Task: estimate the r2SCAN result for ordered Sr0.25Ca0.75Pb3 (Im-3m).
Answer: energy relative to the composition-weighted average of SrPb3 and CaPb3 in their Pm-3m forms -0.264 meV atom⁻¹